DFT results

CuNiSbS4 (Imma); r2SCAN; modulus of elasticity in shear 44.1 GPa; Young's modulus 113 GPa; Poisson ratio (ν) 0.28; D_calc 4.77 g/cm3; B 85.4 GPa; universal elastic anisotropy index 0.48
monoclinic CdCu2GeTe3Se (Cm); r²SCAN+rVV10; modulus of elasticity in shear 22.9 GPa; Young's modulus 60.5 GPa; Poisson ratio (ν) 0.32; D_calc 6.00 g/cm3; B 57.1 GPa; universal elastic anisotropy index 0.86